Calculated properties

CsPCl4 (C2/m) / r2SCAN+rVV10 / in-plane conduction-band effective mass: 1.6 m0 / DOS effective mass md* of the conduction band: 2.6 m0 / effective density of states in the conduction band at 300 K: 1.1e+20 cm⁻³ / E_CB2 − E_CB1: 0.05 eV / mh: 5.4 m0 / effective mass of holes within the layers: 6.7 m0